First-principles data

Q: What does r2SCAN+rVV10 give for a 5-atom Pd cluster on bare TiN(111), ending in Ti (lowest form found, unreacted with the surface) (remark: this method missed its lab check; a larger cell may hold a lower, longer shape; the slab's magnetism may be an artefact; this method wrongly makes the bulk metal magnetic)?
A: The per-atom energy with the bulk metal as zero is -0.76 eV.

Q: What does r2SCAN+rVV10 give for an Pd_5 cluster adsorbed on the α-cristobalite SiO₂(101) surface at a coverage of 4.9 single silanols/nm² (lowest-energy geometry found, no chemical reaction with the support) (remark: this method missed its lab check; may include a change of the surface itself; the program warned about an electronic state; this method wrongly makes the bulk metal magnetic)?
A: The per-atom energy with the bulk metal as zero is 2.04 eV.

Q: What does rev-vdW-DF2 give for Fe5 cluster adsorbed on the clean (1̄11) surface of monoclinic HfO₂ (lowest-energy geometry found, no chemical reaction with the support) (remark: the same calculation in r2SCAN+rVV10 missed its lab check)?
A: The per-atom energy with the bulk metal as zero is 1.72 eV, the binding energy per atom relative to free atoms (positive = bound) is 3.31 eV and the E_3 + E_2 − EN (adsorbed clusters, N the total number of atoms) is 2.52 eV.

Q: What does DFT-PBEsol give for a 3-atom Co cluster on Si(100)-(2×1), with one NH2 and one H on each dimer, and every NH2 on the same side of the row (lowest form found, including any reaction with the surface) (remark: the same calculation in r2SCAN+rVV10 missed its lab check; may include a change of the surface itself; an atom lies within the surface; it reacts with the surface, and a lower structure may well be missing)?
A: The per-atom energy with the bulk metal as zero is 0.63 eV and the binding energy per atom relative to free atoms (positive = bound) is 5.19 eV.

Task: estimate the rev-vdW-DF2 result for 5-atom Au nucleus on a substrate-free MoS₂ monolayer with one S vacancy for every 16 top S sites (lowest-energy geometry found, no chemical reaction with the support) (remark: the same calculation in r2SCAN+rVV10 missed its lab check).
Answer: per-atom energy with the bulk metal as zero 0.85 eV and binding energy per atom relative to free atoms (positive = bound) 2.52 eV

Q: What does DFT-PBEsol give for the Ru_3 cluster on H-terminated Si₀.₅Ge₀.₅(100)-(2×1) (one H per dimer atom) (putative global minimum, including any reaction with the surface) (remark: the same calculation in r2SCAN+rVV10 missed its lab check; may include a change of the surface itself; an atom lies within the surface; it reacts with the surface, and a lower structure may well be missing)?
A: The per-atom energy with the bulk metal as zero is 1.40 eV and the binding energy per atom relative to free atoms (positive = bound) is 6.36 eV.

Task: estimate the rev-vdW-DF2 result for a 4-atom Ir cluster on β-Si₃N₄(101̄0) with 4.5 NH₂ and 4.5 NH per nm² (lowest-energy geometry found, no chemical reaction with the support) (remark: the same calculation in r2SCAN+rVV10 missed its lab check; may include a change of the surface itself; an atom lies within the surface; rests on an intact structure that is metastable against reacting with the surface).
Answer: per-atom energy with the bulk metal as zero 2.94 eV, binding energy per atom relative to free atoms (positive = bound) 4.77 eV and E_2 + E_2 − EN (adsorbed clusters, N the total number of atoms) 3.92 eV

Task: estimate the rev-vdW-DF2 result for a 4-atom Re cluster on monolayer WSe2 (lowest form found, unreacted with the surface) (remark: the same calculation in r2SCAN+rVV10 missed its lab check).
Answer: per-atom energy with the bulk metal as zero 3.97 eV and binding energy per atom relative to free atoms (positive = bound) 4.11 eV